Calculated properties

Formula	Symmetry	Method	Result
NbGa	Cmcm	HISS	lowest optical phonon frequency at Γ (imaginary shown as negative) 89.20 1/cm
ordered Mg0.2Hg0.8Te	R3m	HSE06	average volume per atom 35.0 Å3/atom